First-principles data

amorphous HfO2 on amorphous In3GaZn2O8, O atom (bonded to 4 Hf at 2.21 to 2.32 Å; 2.9 Å from the defect's centre; 3.2 Å into the amorphous HfO2 from the interface) at an O vacancy (charge +2; 0.4 Å into the amorphous HfO2 from the interface) in a stack
functional: r2SCAN ΔSCF on HSE06 geometries
remark: atoms' shifts narrowly missed their lab check; one small model of the interface; includes a wider rearrangement of the stack; atoms move off their sites
defect-induced shift in the O 1s binding energy of the same atom: 0.29 eV

HfO2/SiO2 (IL)/Si(110), O atom (bonded to 3 Hf at 2.03 to 2.29 Å; 2.4 Å from the defect's centre; 3.2 Å into the amorphous HfO2 from the SiO2/HfO2 interface nearest the channel's upper face) at an O vacancy (charge 0; 2.9 Å into the amorphous HfO2 from the SiO2/HfO2 interface nearest the channel's upper face) in a stack
functional: HSE06 ΔSCF
remark: atoms' shifts narrowly missed their lab check; one small model of the interface; not converged with the cell's size
defect-induced shift in the O 1s binding energy of the same atom: -0.13 eV

Hf0.5Zr0.5O2/SiO2 on Si(001), O atom (bonded to 2 Si at 1.63 Å with an angle of 167°; 4.5 Å from the defect's centre; 0.1 Å into the Si from the Si/SiO2 interface at the channel's lower face) at an O vacancy (charge 0; 1.7 Å into the amorphous SiO2 from the SiO2/Hf0.5Zr0.5O2 interface nearest the channel's lower face) in a stack
functional: r2SCAN ΔSCF on HSE06 geometries
remark: atoms' shifts narrowly missed their lab check; one small model of the interface; includes this model's interface dipole
O 1s core-level shift (CLS) referenced to the mean binding energy within the a-SiO2 on the channel's upper side in the absence of the defect: -1.00 eV

amorphous Al2O3 on amorphous SiO2, O atom (bonded to 1 Si at 1.69 Å and 2 Al at 1.85 to 1.94 Å; 4.7 Å from the defect's centre; 0.8 Å into the amorphous Al2O3 from the interface) at an O vacancy (charge +1; spin moment 1 μB; 2.6 Å into the amorphous Al2O3 from the interface) in a stack
functional: PBEsol ΔSCF on HSE06 geometries
remark: atoms' shifts narrowly missed their lab check; one small model of the interface; the mean of any spin-split line
defect-induced shift in the O 1s binding energy of the same atom: 2.16 eV

amorphous In-Zn oxide (In:Zn = 1:1), O atom (neighbours Zn at 1.94 Å (which has 4 O), Zn at 2.08 Å (4 O), Zn at 2.09 Å (4 O), In at 2.18 Å (5 O); 2.6 Å from the defect) at interstitial H (charge -1; as H on metal; nearest metals Zn at 1.7 Å, Zn at 1.8 Å, Zn at 2.8 Å, Zn at 3.1 Å and In at 3.5 Å)
functional: HSE06 ΔSCF on r2SCAN geometries
remark: not checked against measurements; a learned potential made the glass; usually not the lowest form at this charge; without the cell's charged background, about 0.2 eV higher per unit of positive charge
O 1s core-level shift (CLS) from the mean O binding energy in the pristine film: -0.63 eV

amorphous indium zinc oxide with an atomic In:Zn ratio of 2:1, O atom (neighbours In at 2.08 Å (which has 5 O), In at 2.09 Å (5 O), In at 2.13 Å (5 O); 2.63 Å from the defect) at an O vacancy holding one H (charge +1; as H on metal; the missing O was bonded to 3 In and 1 Zn; nearest metals In at 2.1 Å, In at 2.2 Å, In at 2.5 Å, Zn at 2.7 Å and In at 3.6 Å)
functional: r2SCAN ΔSCF
remark: not checked against measurements; a learned potential made the glass; includes a lasting rearrangement of the glass; without the cell's charged background, about 0.2 eV higher per unit of positive charge
O 1s core-level shift (CLS) from the mean O binding energy in the pristine film: -0.09 eV

amorphous Al2O3 between Mo(110) electrodes with 6.2 more O per nm², O atom (bonded to 3 Al at 1.76 to 1.83 Å; 2.5 Å from the defect's centre; 3.3 Å into the amorphous Al2O3 from the electrode's outer plane) at an O vacancy (3.7 Å into the amorphous Al2O3 from the electrode's outer plane) in a stack
functional: PBEsol ΔSCF on r2SCAN geometries
remark: atoms' shifts narrowly missed their lab check; one small model of the interface; the stack has a lower, rebuilt form
defect-induced shift in the O 1s binding energy of the same atom: -0.14 eV
initial-state contribution to the O 1s core-level shift relative to the same atom without the defect: 0.14 eV
O 1s chemical shift due to final-state effects, relative to the same atom in the defect-free system: -0.28 eV

amorphous indium gallium oxide with an atomic In:Ga ratio of 2:1, O atom (of a hydroxyl; neighbours In at 2.26 Å (which has 6 O), In at 2.32 Å (6 O); H at 0.973 Å; 0.97 Å from the defect) at interstitial H (charge +1; as a hydroxyl; nearest metals In at 2.5 Å, Ga at 2.6 Å, In at 2.6 Å, Ga at 2.8 Å and In at 2.8 Å)
functional: LAK ΔSCF on r2SCAN geometries
remark: a learned potential made the glass; without the cell's charged background, about 0.2 eV higher per unit of positive charge
O 1s core-level shift (CLS) from the mean O binding energy in the pristine film: 1.41 eV

amorphous In-Ga-Zn oxide (In:Ga:Zn = 1:4:1), O atom (neighbours Ga at 1.81 Å (which has 4 O), Zn at 1.98 Å (4 O), In at 2.08 Å (5 O)), defect-free, quenched sample 4
functional: HSE06 ΔSCF on r2SCAN geometries
remark: not checked against measurements; a learned potential made the glass
O 1s core-level shift (CLS) from the mean O binding energy in the pristine film: -0.08 eV

orthorhombic Hf0.5Zr0.5O2 between W(001) electrodes, O atom (bonded to 2 Zr at 2.02 to 2.15 Å and 1 Hf at 2.29 Å; 2.1 Å from the defect's centre; 4.0 Å into the orthorhombic Hf0.5Zr0.5O2 from the electrode's outer plane that the polarization points towards) at an O vacancy (2.0 Å into the orthorhombic Hf0.5Zr0.5O2 from the electrode's outer plane that the polarization points towards) in a stack
functional: r2SCAN ΔSCF
remark: atoms' shifts narrowly missed their lab check; one small model of the interface
defect-induced shift in the O 1s binding energy of the same atom: -0.10 eV

amorphous gallium zinc oxide with an atomic Ga:Zn ratio of 5:1, O atom (neighbours Ga at 1.86 Å (which has 3 O), Ga at 1.91 Å (5 O), Ga at 1.96 Å (5 O); 2.92 Å from the defect) at interstitial H (charge -1; as H on metal; nearest metals Ga at 1.5 Å, Ga at 2.5 Å, Ga at 2.8 Å, Ga at 2.9 Å and Ga at 2.9 Å)
functional: LAK ΔSCF on r2SCAN geometries
remark: not checked against measurements; a learned potential made the glass; usually not the lowest form at this charge; includes a lasting rearrangement of the glass; without the cell's charged background, about 0.2 eV higher per unit of positive charge
O 1s core-level shift (CLS) from the mean O binding energy in the pristine film: -0.56 eV

C-type yttrium(III) oxide, (Hf_Y–Ca_Y) defect complex, charge 0, on the Y site with 6 O at 2.25 to 2.33 Å and the Y site with 6 O at 2.28 Å, atom: O with 1 Hf at 2.05 Å, 2 Y at 2.28 to 2.37 Å and 1 Ca at 2.46 Å, 2.1 Å from the defect
functional: r2SCAN ΔSCF
remark: such values missed their lab check
O 1s core-level shift relative to the perfect crystal: 0.17 eV
initial-state O 1s binding-energy shift with respect to the pristine crystal: 0.17 eV
ΔE_B(O 1s) due to final-state effects (vs. the pristine host): 0.00 eV

HfSiO4 [I41/amd], F on O's site next to Y on Hf's site, charge 0, atom: O with 1 Si at 1.61 Å, 1 Hf at 2.18 Å and 1 Y at 2.21 Å, 2.2 Å from the defect
functional: HSE06 ΔSCF on r2SCAN geometries
remark: such values missed their lab check
O 1s core-level shift relative to the perfect crystal: -0.38 eV

amorphous indium gallium oxide with an atomic In:Ga ratio of 3:1, O atom (of a hydroxyl; neighbours In at 2.25 Å (which has 6 O), In at 2.25 Å (6 O), In at 2.63 Å (6 O); H at 0.972 Å; 0.97 Å from the defect) at interstitial H (charge +1; as a hydroxyl; nearest metals Ga at 2.5 Å, In at 2.5 Å, In at 2.6 Å, In at 2.6 Å and In at 3.1 Å)
functional: r2SCAN ΔSCF
remark: a learned potential made the glass; without the cell's charged background, about 0.2 eV higher per unit of positive charge
O 1s core-level shift (CLS) from the mean O binding energy in the pristine film: 1.54 eV

amorphous HfO2 on an amorphous Al2O3 substrate, O atom (bonded to 3 Al at 1.75 to 1.95 Å; 2.4 Å from the defect's centre; 4.5 Å into the amorphous Al2O3 from the other interface) at interstitial H (charge -1; 4.7 Å into the amorphous Al2O3 from the interface) in a stack
functional: PBEsol ΔSCF on HSE06 geometries
remark: atoms' shifts narrowly missed their lab check; one small model of the interface
defect-induced shift in the O 1s binding energy of the same atom: 0.15 eV
initial-state contribution to the O 1s core-level shift relative to the same atom without the defect: 0.13 eV
O 1s chemical shift due to final-state effects, relative to the same atom in the defect-free system: 0.02 eV

Si(111), with one Cl on each top Si atom, O atom (in O2Ru; bonded to Ru) of reacted RuO4 (split into ClO2Ru (with Cl from the slab, on Si) and 2 × O (on Si)), coverage 0.87 per nm²
functional: r2SCAN ΔSCF on r2SCAN+rVV10 geometries
remark: not checked against measurements; other products may be lower; less sure, as electrons probably drifted into a level that the hole pulls down
O 1s core-electron binding energy shift (ΔCEBE) relative to O bound to Ru in an isolated RuO4 molecule: -2.44 eV
final-state contribution to the O 1s core-level shift relative to O bonded to Ru in gas-phase RuO4: -2.67 eV

amorphous Al2O3 on amorphous InGa3Zn2O8, O atom (bonded to 1 H at 0.99 Å, 1 Al at 1.83 Å and 1 Ga at 1.96 Å; bonded to the added H; at the interface) at an O vacancy with added 2 H (charge +4; 0.7 Å into the amorphous InGa3Zn2O8 from the interface) in a stack
functional: r2SCAN ΔSCF on HSE06 geometries
remark: atoms' shifts narrowly missed their lab check; one small model of the interface; includes a wider rearrangement of the stack; the passivant doesn't stay bonded at the defect
core-level O 1s binding-energy shift (relative to the mean line inside the atom's own layer without the defect): 2.66 eV

a-InGaZnO4, O atom (of a hydroxyl; neighbours Ga at 1.88 Å (which has 4 O), In at 2.23 Å (6 O); H at 0.992 Å; 0.99 Å from the defect) at interstitial H (charge +1; as a hydroxyl; nearest metals Ga at 2.5 Å, Ga at 2.5 Å, In at 2.8 Å, In at 2.8 Å and Ga at 3.2 Å)
functional: LAK ΔSCF on r2SCAN geometries
remark: a learned potential made the glass; includes a lasting rearrangement of the glass; without the cell's charged background, about 0.2 eV higher per unit of positive charge
O 1s core-level shift (CLS) from the mean O binding energy in the pristine film: 0.84 eV

hydroxylated α-Al2O3(0001) (15.3 bridging OH/nm²), O atom (in a molecule with no bond to the surface; bonded to C; accepting 2 H bonds from O) of intact adsorbed tBuCOOH, coverage 0.73 per nm²
functional: PBEsol ΔSCF on r2SCAN+rVV10 geometries
remark: not checked against measurements
core-level O 1s binding-energy shift (relative to O bonded to C in gaseous tBuCOOH): -1.48 eV

amorphous ZrO2 on amorphous SiO2, O atom (bonded to 1 Si at 1.61 Å and 1 Zr at 1.94 Å with an angle of 136°; 2.8 Å from the defect's centre; 0.4 Å into the amorphous SiO2 from the interface) at an O vacancy (charge 0; 0.3 Å into the amorphous ZrO2 from the interface) in a stack
functional: r2SCAN ΔSCF on HSE06 geometries
remark: atoms' shifts narrowly missed their lab check; one small model of the interface
defect-induced shift in the O 1s binding energy of the same atom: -0.15 eV

non-crystalline Al2O3 on the (-201) plane of beta-phase Ga2O3, O atom (bonded to 4 Ga at 1.93 to 2.07 Å; 4.6 Å from the defect's centre; 1.6 Å into the β-Ga2O3 from the interface) at an O vacancy (charge +2; 6.0 Å into the β-Ga2O3 from the interface) in a stack
functional: HSE06 ΔSCF
remark: atoms' shifts narrowly missed their lab check; one small model of the interface; the glass has partly ordered
defect-induced shift in the O 1s binding energy of the same atom: 1.07 eV

amorphous indium zinc oxide with an atomic In:Zn ratio of 1:2, O atom (of a hydroxyl; neighbours Zn at 1.96 Å (which has 4 O), Zn at 2.18 Å (5 O), In at 2.28 Å (6 O); H at 1.000 Å; 1.0 Å from the defect) at interstitial H (charge -1; as a hydroxyl; nearest metals Zn at 2.5 Å, Zn at 2.7 Å, In at 2.8 Å, Zn at 2.8 Å and In at 3.1 Å)
functional: HSE06 ΔSCF on r2SCAN geometries
remark: a learned potential made the glass; it may ionize in a larger cell; metals trap two of the electrons, and in HSE06 such forms are almost never as stable as charge +1; includes a lasting rearrangement of the glass; without the cell's charged background, about 0.2 eV higher per unit of positive charge
O 1s core-level shift (CLS) from the mean O binding energy in the pristine film: 1.23 eV

amorphous phase of In-Ga-Zn-O with 3:1:2 cation stoichiometry, O atom (neighbours Ga at 2.00 Å (which has 4 O), Ga at 2.07 Å (5 O), Zn at 2.14 Å (4 O), In at 2.16 Å (5 O); 2.42 Å from the defect) at an O vacancy holding one H (charge +1; as H on metal; the missing O was bonded to 3 In and 1 Ga; nearest metals Ga at 1.9 Å, In at 2.2 Å, In at 2.3 Å, In at 2.7 Å and Zn at 3.0 Å)
functional: HSE06 ΔSCF on r2SCAN geometries
remark: not checked against measurements; a learned potential made the glass; without the cell's charged background, about 0.2 eV higher per unit of positive charge
O 1s core-level shift (CLS) from the mean O binding energy in the pristine film: 0.17 eV

amorphous phase of In-Ga-Zn-O with 2:1:2 cation stoichiometry, O atom (neighbours Ga at 1.87 Å (which has 4 O), Zn at 2.04 Å (4 O), In at 2.14 Å (5 O), In at 2.38 Å (6 O)), defect-free, quenched sample 5
functional: LAK ΔSCF on r2SCAN geometries
remark: not checked against measurements; a learned potential made the glass
O 1s core-level shift (CLS) from the mean O binding energy in the pristine film: 0.76 eV